Computed values

With r²SCAN ΔSCF, we obtain for P<sub>O</sub> in ZnGaInO<sub>4</sub> (P2/m, no. 10) (Ga and Zn ordered in rows, charge -1, on the O site with 1 Zn at 1.98 Å and 3 In at 2.15 to 2.17 Å, atom: Zn with 4 O at 2.00 to 2.10 Å and 1 P at 2.17 Å, 2.2 Å from the defect) (remark: such values missed their lab check, which had only other elements) a Zn 2p core-level shift relative to the perfect crystal of -0.25 eV, an initial-state contribution to the Zn 2p core-level shift relative to the perfect crystal of 0.39 eV and a final-state term of the Zn 2p CLS (referenced to the defect-free bulk) of -0.64 eV.